Formula  Space group  Functional  Result
Sc₄OsCl₄  C2/c  r²SCAN+rVV10  D_calc 4.38 g/cm³; energy above the convex hull of competing phases -79 meV atom⁻¹; energy of cohesion 5.15 eV/atom
Sc₄TiTaMo₄C₁₀  R3m  r2SCAN  D_calc 6.89 g/cm³; energy above the convex hull of competing phases 10 meV atom⁻¹; energy of cohesion 6.93 eV/atom; D(E_F) 0.43 per eV per atom